Simulation summary

* lanthanum zinc nickel oxide La2ZnNiO6 (space group R-3): r2SCAN+U electrons per atom (filled shells, La 5d) 1.1, band centre from the valence band top (filled shells, La 5d) -2.56 eV, electrons per atom (filled shells, La 4f) 0.2, band centre from the valence band top (filled shells, La 4f) -1.71 eV, electrons per atom (filled shells, Zn 3d) 9.9, band centre from the valence band top (filled shells, Zn 3d) -4.91 eV
* Y6AgGa5 (space group Cmmm): r²SCAN electrons per atom (filled shells, Y 4d) 2.1, band centre from the Fermi level (filled shells, Y 4d) -2.14 eV, electrons per atom (filled shells, Ag 4d) 9.7, band centre from the Fermi level (filled shells, Ag 4d) -5.13 eV, electrons per atom (filled shells, Ga 4s) 1.2, band centre from the Fermi level (filled shells, Ga 4s) -6.38 eV
* Ni4Sr2GeAs3 (space group P-4m2): r²SCAN electrons per atom (filled shells, Ni 3d) 8.9, band centre from the Fermi level (filled shells, Ni 3d) -1.91 eV, electrons per atom (filled shells, Ge 4s) 1.6, band centre from the Fermi level (filled shells, Ge 4s) -8.66 eV, electrons per atom (filled shells, Ge 4p) 3.1, band centre from the Fermi level (filled shells, Ge 4p) -3.31 eV
* Ca-Ag-In compound Ca2Ag3In5 (space group Cmc2_1): r²SCAN electrons per atom (filled shells, Ag 4d) 9.8, band centre from the Fermi level (filled shells, Ag 4d) -5.31 eV, electrons per atom (filled shells, In 5s) 1.3, band centre from the Fermi level (filled shells, In 5s) -5.46 eV, electrons per atom (filled shells, In 5p) 2.4, band centre from the Fermi level (filled shells, In 5p) -2.63 eV
* TlNdMo2O8 (space group P4/nnc): r²SCAN electrons per atom (filled shells, Mo 4d) 3.4, band centre from the valence band top (filled shells, Mo 4d) -3.82 eV, electrons per atom (filled shells, O 2p) 4.7, band centre from the valence band top (filled shells, O 2p) -2.11 eV
* Sr3Mn4Ge4 (space group I-43m): r²SCAN electrons per atom (filled shells, Mn 3d) 5.6, band centre from the Fermi level (filled shells, Mn 3d) -3.06 eV, electrons per atom (filled shells, Ge 4s) 1.6, band centre from the Fermi level (filled shells, Ge 4s) -8.45 eV, electrons per atom (filled shells, Ge 4p) 3.9, band centre from the Fermi level (filled shells, Ge 4p) -2.14 eV
* PbCd(BO3)2 (space group R-3): r²SCAN electrons per atom (filled shells, Pb 6s) 0.9, band centre from the valence band top (filled shells, Pb 6s) -7.72 eV, electrons per atom (filled shells, Pb 6p) 0.9, band centre from the valence band top (filled shells, Pb 6p) -4.54 eV, electrons per atom (filled shells, Cd 4d) 9.9, band centre from the valence band top (filled shells, Cd 4d) -6.02 eV
* Mg-In-Ga compound MgIn2Ga (space group P4/mmm): r²SCAN electrons per atom (filled shells, In 5s) 1.3, band centre from the Fermi level (filled shells, In 5s) -5.12 eV, electrons per atom (filled shells, In 5p) 2.1, band centre from the Fermi level (filled shells, In 5p) -3.67 eV, electrons per atom (filled shells, Ga 4s) 1.4, band centre from the Fermi level (filled shells, Ga 4s) -5.31 eV
* Mg-Ni compound Mg4Ni (space group Ibam): r²SCAN electrons per atom (filled shells, Ni 3d) 9.2, band centre from the Fermi level (filled shells, Ni 3d) -1.65 eV
* Mg-Ni-Al compound Mg5Ni6Al (space group Immm): r²SCAN electrons per atom (filled shells, Ni 3d) 9.1, band centre from the Fermi level (filled shells, Ni 3d) -1.89 eV, electrons per atom (filled shells, Al 3p) 3.0, band centre from the Fermi level (filled shells, Al 3p) -3.59 eV
* Ce7BBr12 (space group R-3): r2SCAN+U electrons per atom (filled shells, Ce 5d) 1.8, band centre from the valence band top (filled shells, Ce 5d) -3.35 eV, electrons per atom (filled shells, Ce 4f) 1.2, band centre from the valence band top (filled shells, Ce 4f) -1.43 eV, electrons per atom (filled shells, B 2p) 2.4, band centre from the valence band top (filled shells, B 2p) -1.30 eV
* hexagonal close-packed thulium: r²SCAN electrons per atom (filled shells, Tm 5d) 2.0, band centre from the Fermi level (filled shells, Tm 5d) -1.11 eV
* radium europium tungsten oxide Ra2EuWO6 (space group Fm-3m): r²SCAN electrons per atom (filled shells, Eu 5d) 1.0, band centre from the Fermi level (filled shells, Eu 5d) -5.19 eV, electrons per atom (filled shells, Eu 4f) 6.7, band centre from the Fermi level (filled shells, Eu 4f) -0.17 eV, electrons per atom (filled shells, W 5d) 3.1, band centre from the Fermi level (filled shells, W 5d) -6.73 eV
* potassium lanthanum tetraphosphate (space group P2_1): r²SCAN electrons per atom (filled shells, P 3p) 1.1, band centre from the valence band top (filled shells, P 3p) -5.55 eV, electrons per atom (filled shells, O 2p) 5.0, band centre from the valence band top (filled shells, O 2p) -2.71 eV
* MnAuTe4 (space group P2/m): r2SCAN+rVV10 electrons per atom (filled shells, Te 5p) 4.3, band centre from the Fermi level (filled shells, Te 5p) -3.11 eV
* Sc-Ni-Rh-Ag compound Sc4NiRh2Ag (space group R-3m): r²SCAN electrons per atom (filled shells, Ag 4d) 9.7, band centre from the Fermi level (filled shells, Ag 4d) -5.75 eV